Simulation summary

We ran WC on YScInN3 [Imm2] and found that its electron effective mass is 0.37 m0.
When cubic caesium antimonide [Fm-3m] (-1.2% strain applied along the [110] axis) is calculated with GLLB-SC (remark: doubtful), the hole conductivity effective mass (directional harmonic mean) is 0.999 m0.
We ran PBEsol on GaScAl2O6 [R3] (-2% equibiaxial strain in (0001)) and found that its strain perpendicular to the (0001) plane is 1.464 %.
When TiWSi4 [Amm2] is calculated with PBE, the mean density of states in a window of roughly ±0.2 eV centred on E_F is 0.563 states/eV per atom.
We ran PBE+D3(BJ) on AgGaSeTe [P3m1] and found that its mean density of states in a window of roughly ±0.4 eV centred on E_F is 0.524 states/eV per atom.
We ran LDA on CrNbN2 [R-3m] and found that its mean density of states in a window of roughly ±0.2 eV centred on E_F is 0.503 states/eV per atom, its mean Fermi speed is 5.058 10⁵ m/s, its spin polarization near the Fermi level is -9.79 % and its highest spin magnetic moment among all atomic sites is 1.701 μB.
When Ni6GeSi5 [Pmm2] (-2.4% biaxial strain in the (001) plane) is calculated with PBEsol, the longest Si–neighbour distance in the first coordination sphere is 2.686 angstrom and the strain perpendicular to the (001) plane is 1.771 %.
When YIn4N5 [I4/m] (+0.75% equibiaxial strain in (001)) is calculated with mBJ, the theoretical band gap is 1.35 eV.
We ran PET-OMat-S (machine-learned potential) on PdNi2 [C2/c] ((010) biaxial strain, ε_∥ = +1.6%, ε_⊥ = 0) and found that its strain-induced change in total energy is 8.223 meV per atom and its average in-plane normal stress (+ tensile, − compressive) is 6.278 GPa.
We ran LAK on ScAlN2 [Cm] (+1.5% uniaxial strain along [001]) and found that its electron effective mass is 1.25 m0.
We ran MACE-MPA-0 (machine-learned potential) on YSi2TaO8 [I-4] and found that its volume per atom is 10.3 A^3/atom.
We ran optB88-vdW on WTiO4 [Cmmm] (at 8 GPa) and found that its mean density of states in a window of roughly ±0.2 eV centred on E_F is 0.612 states/eV per atom.